Calculated properties

Q: What does optB88-vdW give for rhombohedral Li₂ScO₆Cl (R-3, No. 148)?
A: The formation energy from the elements is -1.35 eV/atom.